{"formula": "AgAl3As2Te2", "sg": "P-4m2", "case": "300 K", "xc": "r²SCAN+rVV10", "κ_lat (a axis) [W/(m K)]": 3.7, "b-axis lattice thermal conductivity [W/(m K)]": 3.7, "phonon thermal conductivity parallel to c [W/(m K)]": 1.1}
{"formula": "CuCrSbO6", "sg": "P42nm", "case": "600 K", "xc": "r²SCAN+U", "lattice thermal conductivity [W/(m K)]": 6.6, "phonon thermal conductivity of the isotopically pure crystal [W/(m K)]": 6.6, "polycrystalline lattice thermal conductivity (100 nm grain size) [W/(m K)]": 5.1, "phonon thermal diffusivity [mm²/s]": 1.8, "constant-volume heat capacity [MJ/(m³ K)]": 3.71, "heat-capacity-weighted anharmonic linewidth (% of frequency)": 2.9}
{"formula": "MoP", "sg": "P-6m2", "case": "at 600 K", "xc": "r²SCAN", "remark": "metallic, and in good metals electrons carry most of the heat; by r2SCAN, their part is 66 W/(m K) at 300 K; the lattice part leaves out scattering by electrons, so may be too high", "κ_lat (a axis) [W/(m K)]": 19, "b-axis lattice thermal conductivity [W/(m K)]": 19, "phonon thermal conductivity parallel to c [W/(m K)]": 33}
{"formula": "CaAlF5", "sg": "P21/c", "case": "at 300 K", "xc": "r²SCAN", "lattice thermal conductivity [W/(m K)]": 2.7, "phonon thermal conductivity of the isotopically pure crystal [W/(m K)]": 2.7, "polycrystalline lattice thermal conductivity (100 nm grain size) [W/(m K)]": 2.3, "phonon thermal diffusivity [mm²/s]": 1.0, "constant-volume heat capacity [MJ/(m³ K)]": 2.57, "heat-capacity-weighted anharmonic linewidth (% of frequency)": 3.8}
{"formula": "Sm3RuO7", "sg": "Amm2", "case": "at 300 K", "xc": "r²SCAN", "lattice thermal conductivity [W/(m K)]": 2.5, "phonon thermal conductivity of the isotopically pure crystal [W/(m K)]": 2.5, "polycrystalline lattice thermal conductivity (100 nm grain size) [W/(m K)]": 1.9, "phonon thermal diffusivity [mm²/s]": 1.0, "constant-volume heat capacity [MJ/(m³ K)]": 2.45, "heat-capacity-weighted anharmonic linewidth (% of frequency)": 4.4}
{"formula": "Sc2TeO6 (scandium tellurate)", "sg": "P321", "case": "600 K", "xc": "r²SCAN", "κ_lat (a axis) [W/(m K)]": 3.7, "b-axis lattice thermal conductivity [W/(m K)]": 3.7, "phonon thermal conductivity parallel to c [W/(m K)]": 4.1}
{"formula": "Sr3Ga2As4", "sg": "C2/c", "case": "600 K", "xc": "r²SCAN+rVV10", "κ_lat (a axis) [W/(m K)]": 0.97, "b-axis lattice thermal conductivity [W/(m K)]": 1.1, "phonon thermal conductivity parallel to c [W/(m K)]": 0.85}
{"formula": "HfP2Se6", "sg": "R3", "case": "at 600 K", "xc": "r²SCAN+rVV10", "κ_lat (a axis) [W/(m K)]": 1.7, "b-axis lattice thermal conductivity [W/(m K)]": 1.7, "phonon thermal conductivity parallel to c [W/(m K)]": 0.47}